| Compound | Theory | Remark | Result |
|---|---|---|---|
| a-S0.65Ge0.22Se0.13 | r2SCAN with HSE06's shift | a learned potential made the glass; this method failed a lab check: Tauc gap, between like materials | calculated optical band gap Eg from the Tauc plot 2.33 eV |
| amorphous Hf85Zr15 oxide | r2SCAN with HSE06's shift | a learned potential made the glass | calculated optical band gap Eg from the Tauc plot 5.32 eV; n (λ = 633 nm) 2.108 |
| a-Hf0.56Ta0.44O2.22 | r2SCAN with HSE06's shift | a learned potential made the glass | calculated optical band gap Eg from the Tauc plot 5.02 eV; n (λ = 633 nm) 2.065 |
| amorphous La57Ti34Y9 oxide | r2SCAN with HSE06's shift | a learned potential made the glass | calculated optical band gap Eg from the Tauc plot 4.66 eV; n (λ = 633 nm) 2.121 |
| amorphous silicon calcium oxynitride (Ca/(Si+Ca) = 0.49, N/(N+O) = 0.33) | r2SCAN with HSE06's shift | a learned potential made the glass | calculated optical band gap Eg from the Tauc plot 4.89 eV; n (λ = 633 nm) 1.794 |
| a-Al0.81Sr0.19O1.41 | r2SCAN with HSE06's shift | a learned potential made the glass | calculated optical band gap Eg from the Tauc plot 5.46 eV; n (λ = 633 nm) 1.665 |
| amorphous Si65B35 oxynitride with 54% N | r2SCAN with HSE06's shift | a learned potential made the glass | calculated optical band gap Eg from the Tauc plot 4.72 eV; n (λ = 633 nm) 1.748 |
| amorphous silicon magnesium barium aluminum oxynitride (Mg/(Si+Mg+Ba+Al) = 0.17, Ba/(Si+Mg+Ba+Al) = 0.11, Al/(Si+Mg+Ba+Al) = 0.1, N/(N+O) = 0.2) | r2SCAN with HSE06's shift | a learned potential made the glass | calculated optical band gap Eg from the Tauc plot 5.19 eV; n (λ = 633 nm) 1.666 |